Calculations on an isolated slab with 6 metal-atom layers built from bulk P42/nmc HfO₂ in the (110) orientation (planes indexed using lattice constants 3.6, 3.6, 5.2 Å, after adsorption of 1 HCl on each face of the 26 Å² cell) with r2SCAN on r2SCAN+rVV10 geometries (remark: not checked against measurements) yield a total energy of the corresponding bulk phase relative to the bulk m-phase (P21/c) of 147.5 meV per cation.

Calculations on CH₂NH* → CH₂* + NH* on Ni-terminated δ-Ni₂Si(100) (b < a < c) with harmonic transition-state theory on r2SCAN+rVV10//rev-vdW-DF2 (remark: the same calculation in rev-vdW-DF2 missed its lab check on barriers) yield a lg(k_fwd/s⁻¹) at 200 °C of -1.3, a lg(k_fwd/s⁻¹) at 300 °C of 1.2, a lg(k_fwd/s⁻¹) at 400 °C of 3.0, a common logarithm of the rate constant of the back reaction in s⁻¹ per site, at 300 °C and unit coverages of 2.3 and a log10 of the reaction probability per gas-surface collision at 300 °C of -1.2.

With optB88-vdW//rev-vdW-DF2, we obtain for PF3 adsorbed on Si-terminated IrSi(011) (axes b < a < c) (remark: the same calculation in rev-vdW-DF2 missed its lab check on binding energies) a ΔG of adsorption at 200 °C and a pressure of 10 Pa, harmonic adsorbate model of 0.02 eV, a ΔG of adsorption at 300 °C and a pressure of 10 Pa, harmonic adsorbate model of 0.27 eV and a ΔG of adsorption at 400 °C and a pressure of 10 Pa, harmonic adsorbate model of 0.52 eV.

With transition-state theory on HSE06-D3(BJ)//r2SCAN+rVV10, we obtain for tetrakis(ethylmethylamido)hafnium adsorbed on a full inhibitor layer of bis(dimethylamino)dimethylsilane (bound by SiMe2(NMe2)2 + H* → SiC4H12N* + C2H7N; 2.1 per nm²) on amorphous SiO₂ with 4.1 OH/nm² (1.45 nm² of surface per supercell) (remark: not checked against measurements; one patch of a glass that a learned potential made; the slab has a lower form; with estimated vibrations) a decadic logarithm of the molecular desorption rate constant in s⁻¹ at 150 °C of 11.6.

With r2SCAN on r2SCAN+rVV10 geometries, we obtain for La in place of Hf at the head-to-tail 90° domain wall on (011) in polar orthorhombic (Pca21) HfO2 (a twin that exchanges b and c, by the operation (a,c,b), charge -1, defect at (0.5, 0.5, 0) of the non-polar parent's cell, one defect per 74 Å² of wall) (remark: not checked against measurements; the two domains differ here, though by symmetry they shouldn't; the periodic cell distorts the wall's potential step; uncorrected for its images' field, which can attract the wall) a magnitude of ΔE between the domains on either side of the wall of 0.071 eV.

Calculations on a (112)-oriented surface of CuAl₂ [I4/mcm, no. 140] (outer planes as cut: Al2Cu2/Al/Al/Al2Cu2 at depths of 0.0/0.7/1.4/2.1 Å, axes: 6.0 × 6.0 × 4.9 Å) with rev-vdW-DF2 (remark: not checked against measurements) yield a surface formation energy (at mid-range chemical potentials) of 1.6 J/m2, a surface formation energy (Al-poor limit) of 1.6 J/m2 and a surface formation energy (Al-rich limit) of 1.6 J/m2.

Calculations on adsorbed CCN on Si-terminated tetragonal MoSi₂(112) with rev-vdW-DF2 yield a d(C_ads–Si_surf), shortest of 1.90 Å, a d(C_ads–Mo_surf), shortest of 2.33 Å, a d(N_ads–Si_surf), shortest of 1.82 Å, a carbon–carbon bond length in the adsorbate of 1.37 Å and an intramolecular C–N bond length of the adsorbed species of 1.26 Å.

With r2SCAN-D4//ωB97X-D3(BJ), we obtain for the loss of O⁻ from ReOCl₂ on gas-phase electron attachment to leave neutral ReCl₂ (remark: not checked against measurements) a thermodynamic energy threshold E_thr at 0 K of 5.29 eV.

Calculations on a C atom (in C2H5S; bonded to 2 H, C and S) of the adsorbed product of the step OH* + EtSH → SEt* + H2O on hydroxylated anatase TiO₂ (001) facet with 4.7 singly coordinated OH groups per nm² (coverage 0.78 × 10¹⁴ cm⁻²) with HSE06 ΔSCF on r2SCAN+rVV10 geometries (remark: not checked against measurements; the real surface's full reconstruction is left out; the product may have lower forms) yield a core-level C 1s binding-energy shift (relative to C bonded to 2 H, C and S in gaseous EtSH) of -1.14 eV.

With r2SCAN, we obtain for an O atom (bonded to 3 In and 1 Ga; 3.05 Å from the defect) at an O vacancy holding one H (charge +1; as H on metal; the missing O was bonded to 4 In; nearest metals In at 2.2 Å, In at 2.3 Å, In at 2.4 Å, In at 2.5 Å and In at 3.7 Å) in amorphous In-Ga-O with In:Ga = 1:1 (remark: not checked against measurements; a learned potential made the glass; without the cell's charged background, about 0.2 eV higher per unit of positive charge; with the core hole its sign may differ) an initial-state O 1s core-level shift (CLS) from the mean O binding energy in the defect-free film of 0.12 eV and an initial-state contribution to the O 1s binding energy shift, referenced to the same atom with no defect present of 0.00 eV.

Calculations on a Nb interstitial (Nbᵢ) in diamond cubic Si [Fd3̄m, no. 227] (charge +2, spin 3/2, about Td symmetry, nucleus: Si with 4 Si at 2.35 to 2.36 Å, 5.96 Å from the atom with the most spin, mean of 12 alike) with HSE06 (remark: sensitive to the k-mesh; the isotropic part lacks core polarization) yield an isotropic HFCC of ²⁹Si of -1.80 MHz and a ²⁹Si dipolar hyperfine coupling T (A∥ = a_iso + 2T) of -0.32 MHz.

With ωB97M(2)//PBE0-D3(BJ), we obtain for the gas-phase reaction NbF5 + SiH4 → NbHF4 + SiH3F (remark: not checked against measurements) an enthalpy of activation, ΔH‡, at T = 298 K for a single step, with separated reactants as the zero of enthalpy of 76.5 kJ mol⁻¹.

With RPBE//rev-vdW-DF2, we obtain for NH* → H* + N* on NH-precovered Rh(111) (7.9 NH/nm²) (slab area 1.01 × 10⁻¹⁴ cm² per cell) (remark: the layer rearranges into a higher form than its reference, and a lower one may exist) an energy barrier for the surface reaction from the adsorbed initial state of 1.18 eV, a reverse activation energy relative to the separately adsorbed products of 0.82 eV and a change in transition-state energy from the clean surface, with both energies relative to the gas of 1.64 eV.

With rev-vdW-DF2, we obtain for O in place of one Ni atom 3.4 Å below the ferromagnetic Ni(100) surface (O relaxes off the site) (remark: this method missed its lab check on pure metals) a substitution energy with O referenced to gas-phase H₂O minus H₂ and Ni to ferromagnetic bulk Ni of 2.96 eV and a solute segregation energy (zero at the corresponding site 5.2 Å deep, negative where this site is more stable) of 0.01 eV.

Calculations on CeO₂ [Fm3̄m, no. 225] (fluorite structure, uniaxial tension along [110], all other stress components relaxed) with PBEsol yield a true stress σ at a tensile strain of 1% of 1.77 GPa, a true stress σ at a tensile strain of 2.5% of 4.15 GPa, a true stress σ at a tensile strain of 5% of 7.64 GPa, a true stress σ at a tensile strain of 7.5% of 10.5 GPa, a true stress σ at a tensile strain of 10% of 12.9 GPa and a true stress σ at a tensile strain of 12.5% of 14.8 GPa.

With HSE06 on r2SCAN geometries, we obtain for an O atom (bonded to 1 Ga and 2 Zn; to 1 In, 1 Ga and 1 Zn without the defect; 3.86 Å from the defect) at interstitial H (charge -1; as a hydroxyl; nearest metals In at 2.5 Å, In at 2.6 Å, In at 2.6 Å, Ga at 2.9 Å and In at 3.0 Å) in In-Ga-Zn oxide (amorphous, 1:2:1 metal atomic ratio) (remark: such values missed their lab check; a learned potential made the glass; it may ionize in a larger cell; metals trap two of the electrons, and in HSE06 such forms are almost never as stable as charge +1; includes a lasting rearrangement of the glass) a nuclear quadrupole coupling constant C_Q of ¹⁷O of 5.73 MHz.